{"formula": "gaseous CoCl(CO)3", "case": "name: tricarbonylchlorocobalt", "xc": "ωB97M-V//ωB97X-D3(BJ)", "remark": "not checked against measurements; unsure, as CCSD(T) disagrees; a ground state's spin is unsure", "adiabatic electron affinity [eV]": 1.68}
{"formula": "gaseous TaCl3(NiPr2)", "case": "name: trichloro(diisopropylamido)tantalum", "xc": "ωB97M-V//ωB97X-D3(BJ)", "remark": "not checked against measurements; a ground state's spin is unsure; spin-contaminated", "adiabatic electron affinity [eV]": 1.12}
{"formula": "gaseous Hf(NMe2)3(SMe)", "case": "name: tris(dimethylamido)(methanethiolato)hafnium", "xc": "PBE0-D3(BJ)//ωB97X-D3(BJ)", "remark": "not checked against measurements; the ion is at best metastable", "adiabatic electron affinity [eV]": -0.31, "anion vertical detachment energy [eV]": 0.41}
{"formula": "gaseous SnHEt3", "case": "name: triethylhydridotin", "xc": "CCSD(T)//ωB97X-D3(BJ)", "remark": "not checked against measurements; the ion is at best metastable", "adiabatic electron affinity [eV]": -0.67, "anion vertical detachment energy [eV]": 0.68}
{"formula": "gaseous Cr(CO)4(OH2)", "case": "name: aquatetracarbonylchromium", "xc": "r²SCAN-D4//ωB97X-D3(BJ)", "remark": "not checked against measurements", "adiabatic electron affinity [eV]": 1.48, "anion vertical detachment energy [eV]": 1.96}
{"formula": "gaseous Sc(NHMe)3", "case": "name: tris(methylamido)scandium", "xc": "CCSD(T)//ωB97X-D3(BJ)", "remark": "not checked against measurements; the ion is at best metastable", "adiabatic electron affinity [eV]": 0.18, "anion vertical detachment energy [eV]": 0.50}
{"formula": "gaseous CHF2CF2CHF2", "case": "name: 1,1,2,2,3,3-hexafluoropropane", "xc": "CCSD(T)//ωB97X-D3(BJ)", "remark": "not checked against measurements; the ion is at best metastable", "adiabatic electron affinity (the anion is in loosely held pieces) [eV]": -0.09, "anion vertical detachment energy (the anion is in loosely held pieces) [eV]": 5.24}
{"formula": "gaseous WO", "case": "name: tungsten monoxide", "xc": "r²SCAN-D4//ωB97X-D3(BJ)", "remark": "includes a large, rough spin-orbit shift; a ground state's spin is unsure", "adiabatic electron affinity [eV]": 1.16}
{"formula": "gaseous TiCl4(CO)", "case": "name: carbonyltetrachlorotitanium", "xc": "ωB97M-V//ωB97X-D3(BJ)", "remark": "not checked against measurements; unsure, as CCSD(T) disagrees", "adiabatic electron affinity [eV]": 3.21, "anion vertical detachment energy [eV]": 3.66}
{"formula": "gaseous PMe(SiMe3)", "case": "name: methyl(trimethylsilyl)phosphorus", "xc": "ωB97M-V//ωB97X-D3(BJ)", "remark": "not checked against measurements", "adiabatic electron affinity [eV]": 1.35}
{"formula": "gaseous SbH(tBu)2", "case": "name: bis(tert-butyl)hydridoantimony", "xc": "PBE0-D3(BJ)//ωB97X-D3(BJ)", "remark": "not checked against measurements; the ion is at best metastable", "adiabatic electron affinity [eV]": -0.32, "anion vertical detachment energy [eV]": 0.59}
{"formula": "gaseous GeH2(hmds)", "case": "name: (bis(trimethylsilyl)amido)dihydridogermanium", "xc": "ωB97M-V//ωB97X-D3(BJ)", "remark": "not checked against measurements", "adiabatic electron affinity [eV]": 1.98}